Calculated properties

Compound & Symmetry & System & Functional & Result \\
\hline
cubic CdZnV4O8 & No. 216 & - & SevenNet-l3i5 (machine-learned potential) & G_H 17.95 GPa; VRH-averaged elastic modulus E 51.73 GPa; elastic constant C11 150.4 GPa; elastic constant C12 142.5 GPa; elastic constant C44 42.68 GPa \\
trigonal Ge2Sc2Te5 & No. 164 & -1.2% isotropic strain within the (0001) plane & LDA & atomic volume 26.7 Å³/atom \\